Compound & Space group & Functional & Cell volume per atom [Å³/atom] \\
\hline
ReRuFeAl & #216 & optPBE-vdW & 13.6 \\
Sm$_4$SbSe$_3$ & #139 & PET-OMat-S (machine-learned potential) & 27.3 \\
Ti$_2$RhAl$_2$ & #160 & GGA-PBEsol & 15.6 \\
BaAl$_2$Ga$_2$O$_7$ & #176 & r2SCAN meta-GGA & 12.2 \\